At the r2SCAN level, Mo7Si3 [I4/mmm] shows a formation energy of -0.03 eV per atom.